DFT results

cadmium telluride (R-3m) by r²SCAN+D3(BJ) -> conduction-band effective mass 0.17 m_0; vs measured: CdTe (F-43m): electron mass 0.11 m_e (density-of-states)
XeC2O4F2 (C2/m), -4.5% biaxial strain in the (100) plane by rMS-RPBEl -> conduction-band effective mass 2.92 m_0
Na2SiSe3 (Cmc21), +1% biaxial strain in the (001) plane by BLYP -> conduction-band effective mass 0.30 m_0
MgHg2ZnTe4 (Pmm2) by r²SCAN -> conduction-band effective mass 0.07 m_0
BaPbHgO2Cl2 (Cm) by r²SCAN -> conduction-band effective mass 0.88 m_0
RbCrSe2O8 (P-3) by GGA-PBEsol (remark: doubtful) -> conduction-band effective mass 2.81 m_0
Rb2SBr4 (I4/mmm) by HSEsol -> conduction-band effective mass 0.62 m_0
N-Nb2O5 (C2/m), -1.5% biaxial strain in the (100) plane by r²SCAN+rVV10 -> conduction-band effective mass 0.70 m_0; vs measured: Nb2O5 (α): electron mass 4 m_e (oxygen-deficient, n-type, Seebeck effect)
GaAl7P2As6 (Pm), +2% biaxial strain in the (100) plane, other dimensions held by r²SCAN -> conduction-band effective mass 0.22 m_0
wurtzite MgTe (P63mc) by WC -> conduction-band effective mass 0.17 m_0
ZrP2O6H2 (P-3m1), +0.8% biaxial strain in the (0001) plane by rev-vdW-DF2 -> conduction-band effective mass 0.95 m_0
C2Sb2O6S2 (C2/c), at 6 GPa by r²SCAN+D3(BJ) -> conduction-band effective mass 0.88 m_0
CsIn4I5 (R-3m) by HSE -> conduction-band effective mass 0.40 m_0
BNH5Br (Cmc21) by DFT-LDA -> conduction-band effective mass 1.00 m_0
Cs2Au2SeS5 (C2) by BLYP -> conduction-band effective mass 0.63 m_0
C2H4N2S2 (P21/c) by rVV10 -> conduction-band effective mass 1.35 m_0
GeSiO4 (Fdd2), +3% uniaxial strain along [001], other dimensions held by MS0 -> conduction-band effective mass 0.48 m_0
Al2SSeTe (Cm) by vdW-DF2 -> conduction-band effective mass 0.26 m_0
thiourea (CH4N2S) phase VI (Pnma), at 2 GPa by r²SCAN+D3(BJ)-ATM -> conduction-band effective mass 1.67 m_0
lanthanum tantalate (P-4m2) by r²SCAN -> conduction-band effective mass 0.85 m_0
Ba2LaTaO6 (R-3), +1.5% uniaxial strain along [1-100] by rSCAN (remark: doubtful) -> conduction-band effective mass 0.77 m_0
Zn4Cd6SeSTe8 (P1), -0.5% biaxial strain in the (001) plane by GGA-PBEsol -> conduction-band effective mass 0.07 m_0
FeN3O3Br (P63mc) by HSE06+D3 (remark: doubtful) -> conduction-band effective mass 7.00 m_0
TiSn3S8 (R-3m) by r²SCAN -> conduction-band effective mass 0.59 m_0
Ag2UO4 (I4/mmm) by rVV10+U -> conduction-band effective mass 0.45 m_0
indium(III) iodide, two-dimensional crystal by DFT-LDA -> conduction-band effective mass 0.93 m_0
RhC6N6H3 (P-31m), -2.4% biaxial strain in the (0001) plane by r²SCAN (remark: doubtful) -> conduction-band effective mass 1.89 m_0
SrPbZn2O2S2 (P3m1) by vdW-DF3-opt2 -> conduction-band effective mass 0.27 m_0
Bi6O8Se (R-3) by GGA-PBEsol -> conduction-band effective mass 0.42 m_0
Ti2Si5C7 (R3m), -1.5% biaxial strain in the (0001) plane by GGA-PBEsol -> conduction-band effective mass 0.55 m_0
Ag2HfSe3 (C2/m), at 3 GPa by r²SCAN -> conduction-band effective mass 1.46 m_0
Ge7S2SeTe4 (R3m) by r²SCAN (remark: doubtful: the gap is so narrow that the bands may be inverted) -> conduction-band effective mass 0.26 m_0